First-principles data

Formula & Case & Theory & Remark & Result \\
\hline
van der Waals stack of 5 WS₂ monolayers arranged as AbA CaC AbA CaC AbA & anion positions in capital letters, lowest atomic plane first & rev-vdW-DF2 & not checked against measurements; this method probably binds layers somewhat too strongly & interlayer E_bind (per interface) 22.54 meV/Å^2 \\
ML SnS₂/ML In₂Te₃ vdW heterostructure (In₂Te₃ in the polar α-In₂Se₃ phase) & (2×2)/(√3×√3)R30° supercell, polar layer strained to match, polarization pointing away from SnS₂ on its octahedral side & r2SCAN+rVV10 & not checked against measurements & binding energy between the layers 12.40 meV/Å^2; spacing of the atomic planes bounding the van der Waals gap 3.550 angstrom; electric potential of the vacuum above relative to the vacuum below -1.048 V; charge transfer in electrons from the polar layer to SnS₂ 1.23 ×10¹² cm⁻² \\
parallel-oriented BN bilayer during a lateral shift of its top layer from Ab Bc to Ab Ca stacking & +1% equibiaxial strain, bottom-up stacking notation, uppercase anions & optB86b-vdW & not checked against measurements; this method probably binds layers somewhat too strongly & binding energy between the layers 23.88 meV/Å^2; barrier to relative in-plane translation of the layers 4.62 meV per unit cell; area-normalised energy barrier to interlayer sliding 0.829 meV/Å^2 \\